Calculated properties

When a P dopant on a N site (next to 6 Sc) in Sc<sub>6</sub>AlN<sub>7</sub> (R-3, rhombohedral) (1 of 14 replaced) is calculated with DD-r²SCANH, the computed maximum gap around the Fermi energy is 0.837 eV and the computed energy gap between occupied and unoccupied states is 0.837 eV.
We ran GGA-PBEsol on a Na dopant on a Rb site in RbH<sub>2</sub>SeI (Pmma, orthorhombic) (1 of 8 replaced) (remark: doubtful: it relaxed to a cell whose proportions differ from the given one's by over 8%) and found that its computed maximum gap around the Fermi energy is 3.481 eV and its computed energy gap between occupied and unoccupied states is 3.481 eV.
When InAl5P2As4 (Pm) is calculated with GGA-PBEsol, the computed maximum gap around the Fermi energy is 0.932 eV and the computed energy gap between occupied and unoccupied states is 0.932 eV.
We ran B3LYP on S substituting for Se (site 1 of 3) in MgCu2SiSe4 (Pmn21) (1 in 16) and found that its computed maximum gap around the Fermi energy is 2.282 eV and its computed energy gap between occupied and unoccupied states is 2.282 eV.